First-principles data

Within PBEsol on r²SCAN+rVV10 geometries, a shorted capacitor of monoclinic (P21/c) ZrO2 (001) between Rh(110) electrodes (8 cation planes thick, clamped to the polar phase's lattice, twofold axis a along the polar phase's long axis, fcc Rh strained to fit the film, abrupt single-domain model) (remark: not checked against measurements) is found to have an energy relative to the same capacitor with the film in the polar phase of -45 meV per formula unit and an interface and electrostatic-field part of the energy difference from the polar capacitor of 0.00 J m⁻².